First-principles data

Formula & Space group & Case & Method & Remark & ΔE$_{sub}$ [eV] \\
\hline
Gd6FeBi2 & P-62m & Sb substituting for Bi, 1 in 6 & DFT-PBEsol & doubtful & -0.52 \\
Mg2Ga5 & I4/mmm & In substituting for Mg, 1 in 12 & DFT-HSE06 & doubtful: it includes the strain energy of another functional's geometry & 0.93 \\
tetragonal CaHf$_{2}$Ir$_{2}$ & #139 & Sc atom occupying a Hf lattice site (Sc$_\text{Hf}$), on 1 of 10 sublattice sites & r2SCAN+SOC & - & 0.10 \\
MoIr3 & P63/mmc & La substituting for Mo, 1 in 6 & DFT-PBEsol & - & 1.83 \\
monoclinic Ga$_{2}$AlAsSb$_{2}$ & #6 & Si atom occupying a Ga lattice site (Si$_\text{Ga}$) (site 3 of 4), on 1 of 8 sublattice sites & DFT-PBEsol & doubtful & 1.07 \\
MgAl2O4 & Cmcm & P substituting for O (next to 2 Al and 2 Mg), 1 in 40 & BEEF-vdW & - & 9.27 \\
Ca2Rh4InGa3 & C222 & La substituting for Ca, 1 in 6 & DFT-HSE06 & - & -0.82 \\
monoclinic Ba$_{2}$ZnO$_{3}$ & #15 & P atom occupying an O lattice site (P$_\text{O}$) (site 3 of 4), on 1 of 12 sublattice sites & MACE-MPA-0 (machine-learned potential) & - & 4.29 \\